Within rev-vdW-DF2 on r2SCAN+rVV10 geometries, the reaction Si-N + CH3OH → Si-OCH3 + H-N of one molecule with one Si-N bond in amorphous Si2N2O network (for one typical Si–N bond of length 1.75 Å, Si bound to 1 O and 3 N, departing N bound to 3 Si, Si–N–Si angles of 87° and 134° to this bond) (remark: barely checked against measurements; a learned potential made the glass; other bonds change too; probably about 0.2 eV too low, to judge by coupled cluster on molecules; includes the molecule's move from another atom, where it may react more easily; the attacked bond doesn't fully break) is found to have a reaction barrier measured from the molecule's most stable state beside the bond of 3.28 eV. Within ωB97X-D3(BJ), gaseous Fe(C2Me2)(CO)4⁺ (doublet, cation of: (2-butyne)tetracarbonyliron) is found to have a Fe partial atomic charge (Hirshfeld) of 0.06 e, a Hirshfeld charge on the 2-butyne ligand of 0.34 e, a lowest CO ligand charge (Hirshfeld) of 0.12 e, a most positive carbonyl ligand charge (Hirshfeld) of 0.16 e, a Hirshfeld ρs(Fe) of 0.88 and a Hirshfeld spin population on the 2-butyne ligand of 0.05. A Sr-for-Ge substitution (Sr_Ge) in cristobalite-like germanium diselenide (space group I-42d, no. 122) was studied in DD-RSH-CAM (remark: a charge may not be stable), where its transition level ε(4+/2+) measured from the VBM equals 0.14 eV and its transition level ε(4+/2+) measured down from the CBM equals 2.71 eV. An ordered monolayer of the carboxylic acid C19H38O2 (R-COOH → RCOO* + ½ H2, R = octadecyl) on bare (0001)-oriented ruthenium surface (packing density 4.54 molecules/nm², 2 per supercell) was studied in r2SCAN+rVV10 on rev-vdW-DF2 geometries (remark: not checked against measurements), where its grafting energy per molecule from the vapour onto the ungrafted surface (favourable when negative) equals -2.94 eV and its work function of the bare surface equals 5.16 eV. Within r²SCAN, the 15 O atoms (those within 4 Å of the defect) at an O vacancy holding one H (charge -1; as H on metal; the missing O was bonded to 1 In and 2 Zn; nearest metals Zn at 1.8 Å, Zn at 2.0 Å, In at 2.1 Å, In at 3.3 Å and Ga at 3.4 Å) in amorphous oxide with a metal composition of In:Ga:Zn = 3:1:2 (remark: not checked against measurements; a learned potential made the glass; it may ionize in a larger cell; metals trap two of the electrons, and in HSE06 such forms are almost never as stable as charge +1; without the cell's charged background, about 0.2 eV higher per unit of positive charge) is found to have a mean O 1s binding energy shift in the initial-state approximation, relative to the same atoms without the defect of -0.10 eV. The Zn-F pair (Zn_Al–F_O) in sapphire (alumina) (ground-state structure at each charge state q) was studied in DD-r2SCAN (remark: its two charges lie on unlike sites or axes; not checked against measurements), where its transition level ε(0/2-) measured from the VBM equals 8.89 eV, its pressure coefficient of ε(0/-2) − EV equals 18 meV/GPa and its d(EC − ET)/dp, 0/-2 level equals 32 meV/GPa. Within r2SCAN with HSE06 band edges, an Ir-for-Y substitution (Ir_Y) in rhombohedral yttrium oxyfluoride (space group R-3m, no. 166) (best-case growth conditions for incorporation, μ_Ir = 0 eV and μ_Y = -7.77 eV with the elemental standard states as zero) (remark: an unsure finite-size correction; not checked against measurements) is found to have a formation energy in the +4 charge state with the Fermi level at the valence band maximum of -2.49 eV. I abstraction from adsorbed SiI3OC(CH3)(CHC(CH3)(O)) to give adsorbed SiI2OC(CH3)(CHC(CH3)(O)) and adsorbed I on the Ni/Si-terminated NiSi(010) surface (axes b < a < c) was studied in rev-vdW-DF2 (remark: this method missed its lab check; the barrier may be too low, as DFT didn't follow the whole path; it probably has a faster way to split), where its apparent activation barrier, referenced to the gas-phase reactant equals -2.57 eV. Within binary-encounter-Bethe (BEB) theory on G0W0 levels//ωB97X-D3(BJ), gaseous MoO2(NH2) (name: amidodioxomolybdenum) (remark: not checked against measurements) is found to have a total electron impact ionisation cross-section at 10 eV of 0.0768 Å², a total electron impact ionisation cross-section at 12 eV of 0.345 Å², a total electron impact ionisation cross-section at 15 eV of 1.45 Å², a total electron impact ionisation cross-section at 20 eV of 3.69 Å², a total electron impact ionisation cross-section at 30 eV of 6.81 Å² and a total electron impact ionisation cross-section at 50 eV of 9.61 Å². CH3CH2CH2CH* dissociation to CH3CH2CH2C* + H* at the (100) surface of iridium was studied in optB88-vdW//rev-vdW-DF2 (remark: the same calculation in rev-vdW-DF2 missed its lab check), where its activation barrier relative to the adsorbed reactant equals 0.24 eV. Within r²SCAN, the N-Cd pair (N_P–Cd_Ga) in gallium phosphide (charge -1, atom: Cd with 1 N at 2.31 Å and 3 P at 2.53 Å, part of the defect) is found to have a QTAIM atomic charge of Cd in the ground state of 0.71 e. Within HSE06 (relaxed in HSE06), interstitial H in amorphous In2O3 (in cells of 150 atoms) (150-atom sample no. 5) (remark: a learned potential made the glass; not checked against measurements; the RPA puts such levels lower in energy) is found to have an E_CBM − ε(+1/-1) for the lowest-energy site at each q (hydride only at q = -1) of -1.52 eV and a thermodynamic (+1/-1) level measured downwards from the conduction band minimum, with the site optimized separately for each charge state of -1.33 eV. Within r2SCAN+rVV10//rev-vdW-DF2, the reaction MoH2Cp2* → MoHCp2* + H* on Mo(321) precovered with 1.8 (Cp) per nm² (A = 1.67 nm²) (remark: the same calculation in rev-vdW-DF2 missed its lab check on clean surfaces' barriers; any barrier to entering the layer is left out) is found to have an apparent activation barrier, referenced to the gas-phase reactant of -3.79 eV. Within r²SCAN, bulk GaAs (F-43m) in which 3.12% of the gallium sites are occupied by hafnium (impurity density 6.9×10²⁰ cm⁻³) (periodic charge-neutral doping, pristine r2SCAN lattice constants, SOC not included) (remark: the same calculation in HSE06 missed its lab check; the band is ill-defined, so it's taken as rigid; the sampled k-points may miss some valleys; dopant states pin the Fermi level, so the carrier count is an estimate) is found to have a Fermi level position with respect to the valence band edge (EF − Ev) of 1.445 eV and a shift of the absorption edge to higher energy of 0.542 eV. Within PBEsol on HSE06 geometries, the Sb-P pair (Sb_Si–P_Ge) in zinc blende Si0.5Ge0.5 (an ordered alloy, charge +1, spin 1/2, about C3v symmetry, nucleus: Si with 4 Ge at 2.40 Å, 10.25 Å from the atom with the most spin, mean of 3 alike) (remark: the isotropic part lacks core polarization) is found to have an isotropic ²⁹Si hyperfine parameter A_iso of -6.97 MHz and a silicon-29 dipolar hyperfine coupling constant (A∥ − A_iso)/2 of -0.69 MHz. Within rev-vdW-DF2, SiH3SiH2SiH2 on TaSi2(10-12) with Si termination and an Br precoverage of 7.9 per nm² (A = 1.53 nm²) (remark: this method missed its lab check on clean surfaces; the surface itself rearranges; the layer rearranges into a higher form than its reference, and a lower one may exist; the layer has a lower arrangement that the search missed; may include a further rebuilding of the surface) is found to have a formation energy w.r.t. SiH4(g) + H2(g) of -0.02 eV.